First-principles data

Task: estimate the PBEsol result for SnCuLaS3 in P21/m.
Answer: formation energy -1.11 eV per atom

Q: What does MACE-MPA-0 (machine-learned potential) give for ZnCo4Mn3 in R-3m?
A: The formation energy is -0.04 eV per atom.

Q: What does LDA give for Co2CaSiSb in I4mm (remark: doubtful: it includes the strain energy of another functional's geometry)?
A: The formation energy is -0.46 eV per atom.

Q: What does optB86b-vdW give for TiVSi2 in Pmc21 (remark: doubtful: it includes the strain energy of another functional's geometry)?
A: The formation energy is -0.56 eV per atom.

Q: What does rMS-RPBEl give for Ir3Sr2Ge in R-3m (remark: doubtful: it includes the strain energy of another functional's geometry)?
A: The formation energy is -0.22 eV per atom.

Task: estimate the r2SCAN-L result for Ti2TaZrGe2 in P4mm.
Answer: formation energy -0.56 eV per atom

Q: What does rVV10 give for La4AsPCl4 in C2/m?
A: The formation energy is -2.12 eV per atom.

Q: What does BEEF-vdW give for GaZnAu2In in P3m1?
A: The formation energy is -0.14 eV per atom.

Task: estimate the MS-B86bl result for In4SeS3 in Pm (remark: doubtful: it includes the strain energy of another functional's geometry).
Answer: formation energy -0.47 eV per atom

Task: estimate the PET-OMat-S (machine-learned potential) result for SnCu2SeTe2 in Cmc21.
Answer: formation energy -0.18 eV per atom

Task: estimate the HSE06 result for FeCaS2O8 in C2/m.
Answer: formation energy -1.92 eV per atom

Q: What does HSE06 give for Zr2SSeTe2 in Imm2?
A: The formation energy is -1.14 eV per atom.